formula & space group & functional & computed energy band gap [eV] \\
\hline
tetragonal Ta$_5$Mo$_3$ & P4/mmm & r2SCAN+SOC & 0.00 \\